SrPbTi6O14 (Pm) by GW (G₀W₀@HSE06) → onset of strong absorption (10 per μm) 5.359 eV, reflectance at 589 nm 13.96 %, refractive index at 589 nm 2.193, extinction coefficient at 589 nm 0.000, refractive index at 193 nm 2.891, extinction coefficient at 193 nm 1.268
RaAlSiH (P3m1) by SCAN0 → onset of strong absorption (10 per μm) 2.416 eV, reflectance at 589 nm 32.96 %, refractive index at 589 nm 3.696, extinction coefficient at 589 nm 0.002, refractive index at 193 nm 1.340, extinction coefficient at 193 nm 2.199
Cd2GeSe4 (Fmm2) by DFT-r2SCAN → onset of strong absorption (10 per μm) 2.665 eV, reflectance at 589 nm 24.71 %, refractive index at 589 nm 2.967, extinction coefficient at 589 nm 0.162, refractive index at 193 nm 2.001, extinction coefficient at 193 nm 1.627
LuGaO3 (R-3c) by DFT-PBEsol → onset of strong absorption (10 per μm) 5.068 eV, reflectance at 589 nm 14.62 %, refractive index at 589 nm 2.238, extinction coefficient at 589 nm 0.000, refractive index at 193 nm 3.095, extinction coefficient at 193 nm 0.958
CuAgHgSiSe2Te2 (Aem2) by TASK → onset of strong absorption (10 per μm) 1.777 eV, reflectance at 589 nm 32.14 %, refractive index at 589 nm 3.223, extinction coefficient at 589 nm 1.079, refractive index at 193 nm 1.980, extinction coefficient at 193 nm 1.501
B2AsP (P-4m2) by QSGW → onset of strong absorption (10 per μm) 4.220 eV, reflectance at 589 nm 25.39 %, refractive index at 589 nm 3.032, extinction coefficient at 589 nm 0.003, refractive index at 193 nm 5.078, extinction coefficient at 193 nm 2.313
InGaO3 (P6_1) by DFT-r2SCAN → onset of strong absorption (10 per μm) 3.671 eV, reflectance at 589 nm 9.248 %, refractive index at 589 nm 1.874, extinction coefficient at 589 nm 0.000, refractive index at 193 nm 1.758, extinction coefficient at 193 nm 0.447
SrSnO3 (Imma), point defect Ba_{Sr}, 12.5% Ba substitution by SG4 → onset of strong absorption (10 per μm) 3.262 eV, reflectance at 589 nm 15.65 %, refractive index at 589 nm 2.309, extinction coefficient at 589 nm 0.032, refractive index at 193 nm 2.469, extinction coefficient at 193 nm 0.779
In2Ga3BAs6 (Pm) by PBEsol0 → onset of strong absorption (10 per μm) 2.714 eV, reflectance at 589 nm 31.09 %, refractive index at 589 nm 3.516, extinction coefficient at 589 nm 0.128, refractive index at 193 nm 2.073, extinction coefficient at 193 nm 3.006
rutile SnO2 (P4_2/mnm), point defect Ge_{O}, 6.25% Ge substitution by DFT-r2SCAN → onset of strong absorption (10 per μm) 3.049 eV, reflectance at 589 nm 16.29 %, refractive index at 589 nm 2.336, extinction coefficient at 589 nm 0.184, refractive index at 193 nm 2.222, extinction coefficient at 193 nm 0.846
LiAg3Cl4 (I-42m) by DFT-r2SCAN → onset of strong absorption (10 per μm) 4.899 eV, reflectance at 589 nm 9.797 %, refractive index at 589 nm 1.911, extinction coefficient at 589 nm 0.001, refractive index at 193 nm 2.230, extinction coefficient at 193 nm 0.350
AgAlS2 (P3m1) by MN15-L → onset of strong absorption (10 per μm) 3.504 eV, reflectance at 589 nm 20.86 %, refractive index at 589 nm 2.681, extinction coefficient at 589 nm 0.000, refractive index at 193 nm 2.743, extinction coefficient at 193 nm 1.279 [lab value: AgAlS2 (chalcopyrite, I-42d): refractive index = 2.3]
ZnHgV2O7 (C2) by DFT-PBEsol → onset of strong absorption (10 per μm) 2.689 eV, refractive index at 589 nm 2.838, extinction coefficient at 589 nm 0.011, refractive index at 193 nm 1.694
K2H2SSe (P-1) by DFT-HSE06 → onset of strong absorption (10 per μm) 5.050 eV, reflectance at 589 nm 7.664 %, refractive index at 589 nm 1.766, extinction coefficient at 589 nm 0.000, refractive index at 193 nm 1.810, extinction coefficient at 193 nm 0.607
SiSbS3 (R-3) by HSE06+D3(BJ) → onset of strong absorption (10 per μm) 2.438 eV, reflectance at 589 nm 32.24 %, extinction coefficient at 589 nm 0.186, refractive index at 193 nm 1.459, extinction coefficient at 193 nm 1.857
pyrochlore Lu2Sn2O7 by HSE03 → onset of strong absorption (10 per μm) 5.655 eV, reflectance at 589 nm 10.78 %, refractive index at 589 nm 1.978, extinction coefficient at 589 nm 0.000, refractive index at 193 nm 2.290, extinction coefficient at 193 nm 0.460
CdO (Pm-3n), neutral point defect V_{O}, supercell of 24 atoms by DFT-PBEsol → onset of strong absorption (10 per μm) 1.221 eV, reflectance at 589 nm 21.66 %, refractive index at 589 nm 1.954, extinction coefficient at 589 nm 1.118, refractive index at 193 nm 1.661, extinction coefficient at 193 nm 0.626
LaBiO2I2 (P4mm) by rev-vdW-DF2 → onset of strong absorption (10 per μm) 2.959 eV, reflectance at 589 nm 26.19 %, refractive index at 589 nm 3.074, extinction coefficient at 589 nm 0.247, refractive index at 193 nm 1.688, extinction coefficient at 193 nm 1.486
SrCaSb2O2Se3 (Cm) by DFT-r2SCAN → onset of strong absorption (10 per μm) 1.612 eV, reflectance at 589 nm 42.92 %, refractive index at 589 nm 4.144, extinction coefficient at 589 nm 1.606, refractive index at 193 nm 1.743, extinction coefficient at 193 nm 1.391
Cu2ZnGeSe4 (Fmm2) by AK13 → onset of strong absorption (10 per μm) 1.325 eV, reflectance at 589 nm 22.34 %, refractive index at 589 nm 2.593, extinction coefficient at 589 nm 0.669, refractive index at 193 nm 2.196, extinction coefficient at 193 nm 1.580
MgAs3P (Pc) by DFT-HSE06 → onset of strong absorption (10 per μm) 2.363 eV, reflectance at 589 nm 32.91 %, refractive index at 589 nm 3.665, extinction coefficient at 589 nm 0.297, refractive index at 193 nm 2.064, extinction coefficient at 193 nm 2.682
Cu3AgZn2Zr2Se8 (C2) by MN15 → onset of strong absorption (10 per μm) 4.188 eV, reflectance at 589 nm 21.70 %, refractive index at 589 nm 2.744, extinction coefficient at 589 nm 0.000, refractive index at 193 nm 2.213, extinction coefficient at 193 nm 1.788
LiNbO3-type MgTiO3 by TPSS → onset of strong absorption (10 per μm) 3.699 eV, reflectance at 589 nm 17.57 %, refractive index at 589 nm 2.443, extinction coefficient at 589 nm 0.000, refractive index at 193 nm 2.266, extinction coefficient at 193 nm 1.005 [lab value: MgTiO3 (geikielite (hexagonal), R-3): refractive index = 2.19 (mean index)]
ordered PbSe0.375Te0.625 (P2/m) by DFT-r2SCAN → onset of strong absorption (10 per μm) 1.539 eV, reflectance at 589 nm 60.96 %, refractive index at 589 nm 6.577, extinction coefficient at 589 nm 3.159, refractive index at 193 nm 1.157, extinction coefficient at 193 nm 1.200
Zn2SnSe2S2 (P2) by DFT-r2SCAN → onset of strong absorption (10 per μm) 2.626 eV, reflectance at 589 nm 23.30 %, refractive index at 589 nm 2.849, extinction coefficient at 589 nm 0.208, refractive index at 193 nm 2.326, extinction coefficient at 193 nm 1.709
CdSbAsO5 (P-1) by DFT-HSE06 → onset of strong absorption (10 per μm) 4.732 eV, reflectance at 589 nm 11.19 %, refractive index at 589 nm 2.006, extinction coefficient at 589 nm 0.000, refractive index at 193 nm 2.189, extinction coefficient at 193 nm 0.797
LaScO4 (Cm) by DFT-PBEsol → onset of strong absorption (10 per μm) 3.788 eV, reflectance at 589 nm 16.34 %, refractive index at 589 nm 2.357, extinction coefficient at 589 nm 0.000, refractive index at 193 nm 2.371, extinction coefficient at 193 nm 1.434
LiCu3ZrTe4 (P-43m) by DFT-PBEsol → onset of strong absorption (10 per μm) 1.996 eV, reflectance at 589 nm 40.45 %, refractive index at 589 nm 4.338, extinction coefficient at 589 nm 0.801, refractive index at 193 nm 2.004, extinction coefficient at 193 nm 2.098
SrCaMg4Al4N8 (P1) by DD-RSH-CAM → onset of strong absorption (10 per μm) 4.848 eV, reflectance at 589 nm 13.06 %, refractive index at 589 nm 2.132, extinction coefficient at 589 nm 0.000, refractive index at 193 nm 2.635, extinction coefficient at 193 nm 1.032
BaTeS3 (Pnma) by DFT-PBEsol → onset of strong absorption (10 per μm) 2.175 eV, reflectance at 589 nm 37.55 %, refractive index at 589 nm 4.152, extinction coefficient at 589 nm 0.228, refractive index at 193 nm 1.825, extinction coefficient at 193 nm 1.992
NaTePO5 (P-1) by DFT-HSE06 → onset of strong absorption (10 per μm) 5.753 eV, reflectance at 589 nm 7.399 %, refractive index at 589 nm 1.747, extinction coefficient at 589 nm 0.000, refractive index at 193 nm 2.107, extinction coefficient at 193 nm 0.692
BaSrMgH6 (P3m1) by PBE0 → onset of strong absorption (10 per μm) 5.127 eV, reflectance at 589 nm 11.40 %, refractive index at 589 nm 2.020, extinction coefficient at 589 nm 0.000, refractive index at 193 nm 2.626, extinction coefficient at 193 nm 1.293